compound; symmetry; theory; result
triclinic C₁₈H₁₈CuN₈O₁₆; P1̄; r²SCAN+rVV10; "energy above hull 515 meV/atom; cohesive energy 4.65 eV/atom; density 1.89 g/cm³"
MnPtCuGa; F-43m; r²SCAN; "interband ε2 (3 eV) 10; interband ε2 (5 eV) 7.2"
Ba2AgGa; P21/m; r²SCAN; "colour CIELAB (L*) 76; colour CIELAB (a*) 2; colour CIELAB (b*) 10; colour CIELAB (C*) 10"
monoclinic Cr₃FeP₄; Pm; r²SCAN; "resistivity times mean free path along worst axis 49.5 ×10⁻¹⁶ Ω m²; spin polarisation of current 7 %"
orthorhombic ordered Hf₀.₅Zr₀.₅V₂; F222; r²SCAN; "elastic constant (C44) 41.4 GPa; elastic constant (C55) 22.1 GPa; elastic constant (C66) 27.2 GPa"
orthorhombic Ba₃Mg₉Ag₂; Immm; r²SCAN; "electrons per atom (filled shells, Ba 5p) 6.0; band centre from the Fermi level (filled shells, Ba 5p) -14.10 eV; electrons per atom (filled shells, Ag 4d) 9.9; band centre from the Fermi level (filled shells, Ag 4d) -4.95 eV"
hexagonal KLiCdH₄; P6₃; r²SCAN shifted to the HSE06 gap; "refractive index at long wavelengths 1.72; electronic permittivity 2.95; refractive index at 589 nm 1.76; birefringence at long wavelengths 0.007; birefringence at 589 nm 0.008; Abbe number 22"
CrNi2Si3; Pmc21; r²SCAN; states at the Fermi level 0.24 per eV per atom
tetragonal PdGaSb; P4₂/mmc; HSE; calculated band gap 0.00 eV
tetragonal LaCoRhAs₂; P4/nmm; r²SCAN; "electrons per atom (filled shells, La 5d) 2.3; electrons per atom (filled shells, La 4f) 0.2; band centre from the Fermi level (filled shells, La 4f) -2.02 eV; electrons per atom (filled shells, Co 3d) 8.0; band centre from the Fermi level (filled shells, Co 3d) -1.72 eV; electrons per atom (filled shells, Rh 4d) 8.3"
orthorhombic Y₃RhIr₂In₂Ge; Amm2; r²SCAN; "mean Bader basin volume (Y) 14.8 Å³; mean Bader basin volume (Rh) 21.6 Å³; mean Bader basin volume (Ir) 27.8 Å³; mean Bader basin volume (In) 21.6 Å³; mean Bader basin volume (Ge) 18.4 Å³"
monoclinic Ba₅SrLa₂Fe₄O₁₅; Cc; r²SCAN+U; "mean Bader charge (Ba) 1.56 e; mean Bader charge (Sr) 1.59 e; mean Bader charge (La) 2.12 e; mean Bader charge (Fe) 1.73 e; mean Bader charge (O) -1.37 e"